DFT results

DFT (r2SCAN) predicts that complex of one oxygen vacancy and 2 fluorine atoms near the a-HfO2/a-In2O3 interface (6.5 Å into the a-In2O3 from interface 1) (remark: one site in one model; shallow levels aren't counted) has a stable charge with the Fermi level at the VBM of amorphous In2O3 of 1 e and a stable charge with the Fermi level at the CBM of amorphous In2O3 of 0.00 e.